Calculated properties

DFT-r2SCAN run on Cs3AgCd2Sn2 (C2/m), no spin finished: volume per atom = 40.9 A^3/atom